Calculations on hafnium-site lanthanum adjacent to hafnium-site niobium in m-HfO2 (charge -1, spin 1/2, about C1 symmetry, nucleus: Nb with 7 O at 1.97 to 2.27 Å, part of the defect and with the most spin) with PBEsol on HSE06 geometries (remark: not checked against measurements) yield an eQV_zz/h of the ⁹³Nb nucleus of -104 MHz.